Computed values

formula  space group  system  functional  result
NiFe  C2/m  -1.5% biaxial strain in the (100) plane  DFT (PBE)  longest distance from Fe to its first shell of neighbours 2.590 Å; strain normal to the (100) plane 0.938 %
Fe3Mn  C2/m  +1.5% uniaxial strain along [100]  DFT-LDA  longest distance from Fe to its first shell of neighbours 2.433 Å; mean transverse strain -0.312 %